{"compound": "aqueous [La(C6H4O2)2(H2O)5]⁻", "system": "distorted capped square antiprismatic, singlet, ligand bound by 4 phenolic O; ligand, in any protonation state: catecholate", "method": "B3LYP-D4/C-PCM with no outer waters", "shortest bond length from La to the ligand's phenolic O [Å]": 2.497, "longest bond length from La to the ligand's phenolic O [Å]": 2.560, "shortest bond distance between lanthanum and an aqua ligand [angstrom]": 2.722, "La–H2O bond length (max) [angstrom]": 2.836}